The (10-10) surface of YCuPb (P63mc) (15.8 Å film) was studied in r2SCAN, where its E$_{vac}$ − E$_F$ equals 4.39 eV.
Within HSE06, a (11-20)-oriented surface of SnGeSiO$_6$ (P312) (4.8 Å thick) is found to have a surface formation energy of 1.40 J/m².